optB88-vdW on rev-vdW-DF2 geometries predicts that an ordered monolayer of the alkene C8H8 (Si-H* + R-CH=CH2 → Si-CH2CH2R*, R = phenyl) on Si(100)-(2×1), with one H on each dimer atom (3.38 molecules per nm², 2 per cell) (remark: not checked against measurements) has an average reaction energy per adsorbate (uncoated surface and gas as reference, negative = favourable) of -1.70 eV.
r2SCAN+rVV10 on rev-vdW-DF2 geometries predicts that an ordered monolayer of the phosphonic acid C10H6F17O3P (R-PO(OH)2 → RPO3H* + H*, R = 1H,1H,2H,2H-perfluorodecyl, H* on a surface anion) on clean anatase TiO2(101) surface (2.07 × 10¹⁴ molecules/cm², 2 per cell) (remark: not checked against measurements) has an average reaction energy per adsorbate (uncoated surface and gas as reference, negative = favourable) of -3.06 eV.
BEEF-vdW on rev-vdW-DF2 geometries gives an ordered monolayer of the phosphonic acid C4H11O3P (R-PO(OH)2 → RPO3H* + ½ H2, R = butyl) on pristine Co(0001) (3.17 × 10¹⁴ molecules/cm², 1 per cell) (remark: not checked against measurements) an average reaction energy per adsorbate (uncoated surface and gas as reference, negative = favourable) of -1.34 eV and a work function Φ of the uncoated substrate of 5.14 eV.
BEEF-vdW on rev-vdW-DF2 geometries gives an ordered monolayer of the phosphonic acid C8H19O3P (R-PO(OH)2 → RPO3H* + H*, R = octyl, H* on a surface anion) on Al2O3(0001) (α phase, clean surface) (3.41 × 10¹⁴ molecules/cm², 2 per cell) (remark: not checked against measurements; protons moved, so the layer isn't quite the equation's product; includes a rearrangement of the surface) an average reaction energy per adsorbate (uncoated surface and gas as reference, negative = favourable) of -3.85 eV.
BEEF-vdW on rev-vdW-DF2 geometries predicts that an ordered monolayer of the carboxylic acid C19H38O2 (R-COOH → RCOO* + ½ H2, R = octadecyl) on pristine Au(111) (5.49 × 10¹⁴ molecules/cm², 2 per cell) (remark: not checked against measurements; without the herringbone reconstruction) has an average reaction energy per adsorbate (uncoated surface and gas as reference, negative = favourable) of -0.24 eV and a work function Φ of the uncoated substrate of 5.37 eV.
BEEF-vdW on rev-vdW-DF2 geometries predicts that an ordered monolayer of the sulfonic acid C10H5F17O3S (R-SO3H → RSO3* + ½ H2, R = 1H,1H,2H,2H-perfluorodecyl) on pristine W(110) (3.54 × 10¹⁴ molecules/cm², 1 per cell) (remark: not checked against measurements) has an average reaction energy per adsorbate (uncoated surface and gas as reference, negative = favourable) of -2.83 eV and a work function Φ of the uncoated substrate of 5.06 eV.
optB88-vdW on rev-vdW-DF2 geometries gives an ordered monolayer of the sulfonic acid C6H6O3S (R-SO3H → RSO3* + H*, R = phenyl, H* on a surface anion) on bare (001)-oriented monoclinic WO3 surface (1.84 × 10¹⁴ molecules/cm², 1 per cell) (remark: not checked against measurements; protons moved, so the layer isn't quite the equation's product) an average reaction energy per adsorbate (uncoated surface and gas as reference, negative = favourable) of -1.67 eV.
rev-vdW-DF2 gives an ordered monolayer of the thiol C4H10S (R-SH → RS* + ½ H2, R = butyl) on bare Mo(110) (4.77 molecules per nm², 1 per cell) (remark: not checked against measurements) an average reaction energy per adsorbate (uncoated surface and gas as reference, negative = favourable) of -2.67 eV, a grafting energy per unit area from the vapour onto the ungrafted surface (negative = favourable) of -12.7 eV/nm² and a work function Φ of the uncoated substrate of 4.85 eV.